Calculated properties

formula; symmetry; functional; remark; result
PdBi2CaO6; R3, no. 146; r²SCAN; -; "highest phonon frequency 655 cm-1; highest longitudinal phonon frequency at gamma 650 cm-1; mean phonon frequency 297 cm-1; Debye temperature of the mean phonon frequency 569 K; widest phonon gap 30 cm-1; zero point energy 55.2 meV/atom"
A-type europium sesquioxide; P-3m1, no. 164; r²SCAN; may be too low, without LO-TO splitting; highest phonon frequency 528 cm-1
Sr3AlAs3; Cmce; r²SCAN+rVV10; -; "highest phonon frequency 358 cm-1; highest longitudinal phonon frequency at gamma 358 cm-1; mean phonon frequency 147 cm-1; Debye temperature of the mean phonon frequency 282 K; widest phonon gap 82 cm-1; zero point energy 27.3 meV/atom"
layered perovskite dipotassium tetrafluorozincate; -; r²SCAN; -; "highest phonon frequency 514 cm-1; highest longitudinal phonon frequency at gamma 479 cm-1; mean phonon frequency 202 cm-1; Debye temperature of the mean phonon frequency 387 K; widest phonon gap 0 cm-1; zero point energy 37.6 meV/atom"
Ga2FeZr6; P-62m, no. 189; r²SCAN; -; "highest phonon frequency 243 cm-1; mean phonon frequency 142 cm-1; Debye temperature of the mean phonon frequency 273 K; widest phonon gap 0 cm-1; zero point energy 26.5 meV/atom; isochoric specific heat at 298 K 0.290 J/(g K)"
Sb3AsS6; P21/m; r²SCAN+rVV10; -; "highest phonon frequency 364 cm-1; mean phonon frequency 169 cm-1; Debye temperature of the mean phonon frequency 323 K; widest phonon gap 9 cm-1; zero point energy 31.4 meV/atom; isochoric specific heat at 298 K 0.368 J/(g K)"
BeZnTe2; Cm, no. 8; r²SCAN+rVV10; -; "highest phonon frequency 482 cm-1; highest longitudinal phonon frequency at gamma 482 cm-1; mean phonon frequency 199 cm-1; Debye temperature of the mean phonon frequency 382 K; widest phonon gap 155 cm-1; zero point energy 37.0 meV/atom"
InSiSe3; P-31m; r²SCAN+rVV10; -; "highest phonon frequency 545 cm-1; mean phonon frequency 182 cm-1; Debye temperature of the mean phonon frequency 350 K; widest phonon gap 108 cm-1; zero point energy 33.9 meV/atom; isochoric specific heat at 298 K 0.301 J/(g K)"
Sr4ZrN4; P-1; r²SCAN; -; "highest phonon frequency 668 cm-1; highest longitudinal phonon frequency at gamma 666 cm-1; mean phonon frequency 250 cm-1; Debye temperature of the mean phonon frequency 481 K; widest phonon gap 42 cm-1; zero point energy 46.6 meV/atom"
chromium antimonate; Cmmm, no. 65; r²SCAN+U; -; "highest phonon frequency 807 cm-1; highest longitudinal phonon frequency at gamma 788 cm-1; mean phonon frequency 423 cm-1; Debye temperature of the mean phonon frequency 811 K; widest phonon gap 43 cm-1; zero point energy 78.6 meV/atom"
Ba2SrTeO6; R-3; r²SCAN; -; "highest phonon frequency 727 cm-1; mean phonon frequency 296 cm-1; Debye temperature of the mean phonon frequency 567 K; widest phonon gap 134 cm-1; zero point energy 55.0 meV/atom; isochoric specific heat at 298 K 0.346 J/(g K)"
YZrN2; R-3m; r²SCAN; -; "highest phonon frequency 542 cm-1; mean phonon frequency 322 cm-1; Debye temperature of the mean phonon frequency 618 K; widest phonon gap 123 cm-1; zero point energy 59.9 meV/atom; isochoric specific heat at 298 K 0.386 J/(g K)"
ScCuBaTe2Se; Cmcm, no. 63; r²SCAN+rVV10; -; "highest phonon frequency 248 cm-1; highest longitudinal phonon frequency at gamma 248 cm-1; mean phonon frequency 119 cm-1; Debye temperature of the mean phonon frequency 229 K; widest phonon gap 0 cm-1; zero point energy 22.2 meV/atom"
Sc2Si3; Fdd2, no. 43; r²SCAN; -; "highest phonon frequency 389 cm-1; mean phonon frequency 243 cm-1; Debye temperature of the mean phonon frequency 467 K; widest phonon gap 26 cm-1; zero point energy 45.3 meV/atom; isochoric specific heat at 298 K 0.634 J/(g K)"
PtMnO4; I41md, no. 109; r²SCAN+U; "has imaginary modes; may be too low, without LO-TO splitting"; highest phonon frequency 812 cm-1
NaAg(NO2)2; Fdd2; r²SCAN; -; "highest phonon frequency 1380 cm-1; highest longitudinal phonon frequency at gamma 1380 cm-1; mean phonon frequency 408 cm-1; Debye temperature of the mean phonon frequency 783 K; widest phonon gap 485 cm-1; zero point energy 75.9 meV/atom"